Calculated properties

rhombohedral Ag1 Al2 Li1 Pd4 in R-3m, no. 166 / PBEsol (remark: doubtful) / mean density of states in a window of roughly ±0.4 eV centred on EF: 0.373 states/eV per atom
hexagonal Cu4 Si2 Zr3 in P-62m, no. 189, As at the Si position, 25% As-doped / LDA (VWN) / mean density of states in a window of roughly ±0.4 eV centred on EF: 0.427 states/eV per atom
costibite CoSbS, Mn at the Co position, sublattice concentration 1/8 / PBE / mean density of states in a window of roughly ±0.4 eV centred on EF: 0.319 states/eV per atom / near-EF spin polarization: -18.66 % / net spin magnetization integrated over the cell: 1.291 μB / highest spin magnetic moment among all atomic sites: 1.454 μB
cubic Li3 Pb1 in Fm-3m, no. 225, neutral Pb vacancy, 32 atoms/cell / PBE / mean density of states in a window of roughly ±0.4 eV centred on EF: 0.331 states/eV per atom